DFT results

formula  case  functional  remark  relative potential energy (reference: substrate at rest, projectile far from the surface) [eV]
Si(100)-(2×1) surface with all dimers doubly occupied by Cl (one per dimer atom)  one impact of a neutral 75 eV Ar atom, incidence 0° from the normal, target 0.1 Å from the outermost atom, Cl, straight path 0.10 Å from Cl elevated 1.9 Å above the top and 0.67 Å from Si at the top, T_slab = 0 K, at the projectile's maximum-force instant  r²SCAN  not checked against measurements; one trajectory, not a mean  38.68
clean MgO(100) surface  one impact of a neutral 15 eV Ar atom, incident along the normal, aimed at a point 0.1 Å from the middle of the widest gap between the top atoms, on a line that passes 1.40 Å from O at the top and 1.45 Å from Mg at the top, slab at 0 K, at the moment of the greatest force on the projectile  r²SCAN+rVV10 on r²SCAN geometries  not checked against measurements; one trajectory, not a mean  7.97
α-cristobalite SiO2(101) with 4.9 OCH3 per nm²  one impact of a neutral 25 eV Ar atom, incident along the normal, on a line that passes 2.00 Å from H 1.9 Å above the top and 1.51 Å from H 0.6 Å above the top, slab at 0 K, at the moment of the greatest force on the projectile  r²SCAN  not checked against measurements; one trajectory, not a mean  12.81
one-layer-thick 2D MoS₂  one impact of a neutral 5 eV F atom, incident along the normal, aimed at a point 0.1 Å from the highest Mo atom, on a line that passes 1.77 Å from S at the top and 1.80 Å from S at the top, slab at 0 K, at the moment of the greatest force on the projectile  r²SCAN+rVV10 on r²SCAN geometries  not checked against measurements; one trajectory, not a mean  2.88
restructured amorphous Si₃N₄ with fluorine and NH  one impact of a neutral 5 eV H atom, normal incidence, impact parameter 1.77 Å to H (0.7 Å above the top) and 1.30 Å to N (at the top), slab at 0 K, at the instant of peak force on the projectile  r²SCAN  not checked against measurements; one trajectory, not a mean; a learned potential made the glass  3.31
half-monolayer O on Mo(110), (2×1) structure with O in threefold-coordinated hollow sites  one impact of a neutral 50 eV Ar atom, incident at 30° from the normal, on a line that passes 0.18 Å from Mo at the top and 1.82 Å from O 1.1 Å above the top, slab at 0 K, at the moment of the greatest force on the projectile  PBEsol on r²SCAN geometries  not checked against measurements; one trajectory, not a mean  34.85
Cl-covered Si₀.₅Ge₀.₅(100)(2×1) (two Cl per dimer, one on each atom)  one impact of a neutral 15 eV Ar atom, normal incidence, impact parameter 0.53 Å to Cl (2.0 Å above the top) and 1.22 Å to Ge (at the top), slab at 0 K, at the instant of peak force on the projectile  r²SCAN  not checked against measurements; one trajectory, not a mean  7.63
clean TiN(100) surface  one impact of a neutral 25 eV H atom, incidence along the surface normal, lateral distance 1.08 Å to an N at the top and 1.12 Å to a Ti 0.2 Å below the top, slab temperature 0 K, at peak projectile force  r²SCAN+rVV10 on r²SCAN geometries  not checked against measurements; one trajectory, not a mean; leaves out the loss to the electrons, which may be larger  19.42
fluorinated monoclinic HfO₂(1̄11) with 18.3 × 10¹⁴ F atoms/cm²  one impact of a neutral 50 eV Kr atom, at the instant of maximum force on the projectile, normal incidence onto a 0 K slab, aimed 0.1 Å from the highest Hf, flight line 0.54 Å from F (1.8 Å above the top) and 0.10 Å from Hf (at the top)  r²SCAN+rVV10 on r²SCAN geometries  not checked against measurements; one trajectory, not a mean  18.93
single free-standing layer of hexagonal BN  one impact of a neutral 25 eV Ar atom, incident along the normal, aimed at a point 0.1 Å from the highest B atom, on a line that passes 0.10 Å from B at the top and 1.38 Å from N at the top, slab at 0 K, at the moment of the greatest force on the projectile  r²SCAN+rVV10 on r²SCAN geometries  not checked against measurements; one trajectory, not a mean  13.24
one-layer-thick 2D WSe₂  one impact of a neutral 15 eV Ar atom, normal-incidence trajectory aimed 0.1 Å off the highest atom (Se), 0.10 Å from Se at the top and 1.81 Å from W at depth 1.7 Å below the top, slab at 0 K, at the moment the force on the projectile is greatest  RPBE on r²SCAN geometries  not checked against measurements; one trajectory, not a mean  10.77
bare a-Al₂O₃ surface  one impact of a neutral 25 eV H atom, incident along the normal, aimed at a point 0.1 Å from the highest Al atom, on a line that passes 0.10 Å from Al 0.5 Å below the top and 1.69 Å from O at the top, slab at 0 K, at the moment of the greatest force on the projectile  RPBE on r²SCAN geometries  not checked against measurements; one trajectory, not a mean; a learned potential made the glass  24.00
Ru(0001) loaded with 15.9 O per nm², starting from the bare surface  one impact of a neutral 25 eV Ar atom, normal incidence, impact parameter 0.79 Å to O (1.2 Å above the top) and 0.77 Å to Ru (at the top), slab at 0 K, at the instant of peak force on the projectile  r²SCAN  not checked against measurements; one trajectory, not a mean  17.47